Calculated properties

[r2SCAN+rVV10] a shorted capacitor of polar (Pca21) ZrO2 (001) between B-ended ZrB2(0001) electrodes, 8 cation planes thick, AlB2-type ZrB2 strained to fit the film, abrupt single-domain model, polarization counted from cubic fluorite, at the interface that the polarization points toward (remark: not checked against measurements; the film reconstructed here): number of film–electrode Zr–Zr contacts per unit area = 3.8 per nm², shortest contact length between film Zr and electrode Zr atoms = 3.67 angstrom, average Zr(film)–Zr(electrode) contact distance = 3.83 angstrom
[r2SCAN+rVV10] short-circuited ZrB2(0001)/Hf0.5Zr0.5O2(001)/ZrB2(0001) capacitor with a polar Pca2_1 film and Zr-terminated electrodes, 8 cation planes thick, ordered alloy, AlB2-type ZrB2 strained to fit the film, abrupt single-domain model, polarization counted from cubic fluorite, at the interface that the polarization points toward (remark: not checked against measurements; the film became distorted at an interface; the film reconstructed here): number of film–electrode Zr–Zr contacts per unit area = 13.9 per nm², shortest contact length between film Zr and electrode Zr atoms = 3.18 angstrom, average Zr(film)–Zr(electrode) contact distance = 3.50 angstrom